At the r2SCAN+rVV10 level, a freestanding ZrO2 membrane with (011) faces and 3 cation layers, derived from the antipolar orthorhombic Pbca polymorph (indexed on a 10.1 × 5.3 × 5.1 Å cell, bare) (remark: not checked against measurements; the film left that phase as it relaxed, and what it became depends on the search) shows an average cation Bader charge in cation layer 1 from the surface (averaged over both surfaces) of 2.61 e and an average cation Bader charge in cation layer 2 from the surface (averaged over both surfaces) of 2.59 e.